Simulation summary

We ran r2SCAN+rVV10 on MoO2Br2 adsorbed on a full inhibitor layer of butanethiol (bound by BuSH → C4H9S* + ½ H2; 5.9 per nm²) on Mo(110) (clean surface) (1.54 nm² surface unit cell) (remark: it binds more strongly between the inhibitors; the adsorbed precursor is ionized, so this holds only at about one per cell) and found that its shortest distance from the molecule's Mo to an inhibitor's H is 3.07 Å, its height of the precursor's Mo relative to the undisturbed layer's topmost non-H atom is 2.9 Å and its adsorbate net charge from Bader analysis is -0.45 e. When MoO2Cl2 adsorbed on a full inhibitor layer of octylphosphonic acid (bound by OctPO3H2 → OctPO3H2*; 4.5 per nm²) on amorphous Al2O3 with 7.2 OH/nm² (1.11 nm² surface unit cell) is calculated with r2SCAN+rVV10 (remark: one patch of a glass that a learned potential made; the reference layer relaxed to a lower form; the slab has a lower form), the shortest distance from the molecule's Mo to an inhibitor's H is 2.96 Å, the height of the precursor's Mo relative to the undisturbed layer's topmost non-H atom is -0.2 Å and the adsorbate net charge from Bader analysis is -0.02 e.